We ran ωB97X-D3(BJ) on the transition state of the gas-phase abstraction Cu(iPr-amd) + OH → Cu(CH3CH(CH3)NC(CH2)NCH(CH3)CH3) + H2O (doublet path; iPr-amd: N,N'-diisopropylacetamidinate) and found that its imaginary frequency ν‡ (absolute value) is 1058 cm⁻¹, its r(Cu–O) for the extra bond linking the two reactants is 2.03 Å, its Mayer bond order for the additional inter-reactant Cu-O bond is 0.43, its Hirshfeld charge of the first reactant fragment is 0.21 e and its spin density summed over the first reactant's atoms is 1.00.
We ran ωB97X-D3(BJ) on the transition state of the gas-phase protolysis ZrCl4 + N2H4 → Zr(NH2NH)Cl3 + HCl (singlet path) and found that its imaginary frequency ν‡ (absolute value) is 157 cm⁻¹ and its Hirshfeld charge of the first reactant fragment is -0.14 e.
We ran ωB97X-D3(BJ) on the activated complex in the gas-phase addition reaction between MoO$_{2}$Cl$_{2}$ and NH$_{3}$ that gives Mo(NH$_{2}$O)(OH)Cl$_{2}$ (S = 0 pathway, step 2 of 2) (remark: spin-contaminated) and found that its imaginary frequency ν‡ (absolute value) is 1044 cm⁻¹, its Hirshfeld charge of the first reactant fragment is -0.45 e and its magnitude of the net spin population on the first reactant's atoms is 0.03.
We ran ωB97X-D3(BJ) on the transition state of the gas-phase silylation Co(tmeda)Cl2 + SiH4 → Co(tmeda)(SiH3)Cl + HCl (quartet path; tmeda: tetramethylethylenediamine) and found that its imaginary frequency ν‡ (absolute value) is 777 cm⁻¹, its r(Co–H) for the extra bond linking the two reactants is 1.83 Å, its Mayer bond order for the additional inter-reactant Co-H bond is 0.18, its Hirshfeld charge of the first reactant fragment is 0.07 e and its spin density summed over the first reactant's atoms is 2.91.